Calculated properties

* amorphous InGaZnO4 (a-InGaZnO4), O atom (neighbours Ga at 1.83 Å (which has 4 O), Zn at 1.91 Å (3 O), In at 2.03 Å (3 O); 2.98 Å from the defect) at an O vacancy holding one H (charge 0; as H on metal; the missing O was bonded to 3 In and 1 Zn; nearest metals In at 2.1 Å, Zn at 2.3 Å, In at 2.5 Å, In at 2.8 Å and Ga at 3.0 Å): r²SCAN (remark: a learned potential made the glass; this form is never the stable one in HSE06) atomic s spin population ρs in the PAW sphere 0.004 electrons, atomic p spin population (PAW sphere) 0.061 electrons